compound & symmetry & case & method & remark & result \\
\hline
CoSi2 & Fm-3m, no. 225 & freestanding 0.75-nm-thick (110)-oriented thin film, 4-atomic-layer slab, ordered F adsorption on the top side at a coverage of 5 × 10¹⁴ atoms/cm², conduction along [1-10] at 300 K & r2SCAN & not checked against measurements & bulk-normalized conductivity (CRTA, same τ as bulk) 0.362 \\
GaInO4Zn & R3m, no. 160 & Sb_Ga, ordered structure, neutral charge state, defect concentration 1×10²⁰ cm⁻³ & r²SCAN + T-matrix and Boltzmann transport & this method missed its lab check; the real, disordered material conducts heat much less well; rough, as an atom is too loosely held to be harmonic & average mass-only phonon-defect scattering rate at 1.5 THz 0.36 ns⁻¹ \\
the gas-phase oxidative addition CuI + CH4 → CuH(CH3)I & - & - & CCSD(T)//ωB97X-D3(BJ) & the same calculation in ωB97M-V missed its lab check on transition metals' reaction enthalpies; a large T1 diagnostic; a species has a lower, rearranged form; a species is a high-lying triplet, not what would really form & reaction enthalpy ΔH_r (298 K) 272.0 kJ/mol \\
m-HfO2 & - & V_O–Ca_Hf complex, charge +1, spin 1/2, on the O site with 3 Hf at a mean 2.08 Å, about C1 symmetry, nucleus: Hf with 7 O at 2.02 to 2.24 Å, 2.12 Å from the atom with the most spin & r²SCAN on HSE06 geometries & this charge is never the stable one & net spin within the atom's Voronoi cell -0.013 electrons \\
vacuum-separated HfO2 (-111) slab containing 6 cation layers and constructed from the monoclinic structure (space group P21/c) & - & adsorbate-free, 2 In substituted for Hf and 1 O removed per 44 Å² cell, In one cation layer below the outermost & r²SCAN+rVV10 & not checked against measurements; includes a move of the O vacancy to the surface & mean change on doping in the bond vectors of cation layer 1, counted from the face near the dopants 0.82 Å; mean change on doping in the bond vectors of cation layer 2, counted from the face near the dopants 0.37 Å; mean change on doping in the bond vectors of cation layer 3, counted from the face near the dopants 0.15 Å; mean change on doping in the bond vectors of cation layer 4, counted from the face near the dopants 0.07 Å; mean change on doping in the bond vectors of cation layer 5, counted from the face near the dopants 0.04 Å; mean change on doping in the bond vectors of cation layer 6, counted from the face near the dopants 0.03 Å \\
otherwise H-covered Si(110) & - & reaction Si2H6(g) → SiH3* + SiH3* (dissociative adsorption) at two top atoms that face each other across a trough (bare Si and bare Si), 1.25 nm² cell & RPBE//r²SCAN+rVV10 & r2SCAN+rVV10 missed its lab check on barriers; a barrierless path may exist & E_a (relative to the adsorbed state) 0.74 eV; relative energy of the transition state (zero = separated reactants) 0.94 eV; reverse activation barrier E_a(rev) 2.52 eV; energetic span δE, max(E_j − E_i) with state j after state i 0.94 eV \\
alpha-Ga2O3 & - & oxygen vacancies, electrically neutral & PBEsol (partly with r²SCAN force constants) + T-matrix & not checked against measurements; the change in the bonds probably reaches beyond the atoms calculated; a lower structure may have been missed; this charge state may not be the stable one & lowest phonon scattering resonance frequency (sharp or broad) from phase-shift analysis 1.5 THz \\
hydroxylated α-Al2O3(0001) (15.3 bridging OH/nm²) & - & Cl atom (bonded to Al; accepting an H bond from O; Cl-Al 2.15 Å; one of 2 alike) of intact adsorbed Al2Cl6, θ = 0.73 nm⁻² & HSE06 ΔSCF on r²SCAN+rVV10 geometries & not checked against measurements; partly dissociated, with a bond stretched by over 18% & Cl 2p3/2 binding energy shift relative to Cl bonded to Al in gas-phase Al2Cl6 -3.46 eV \\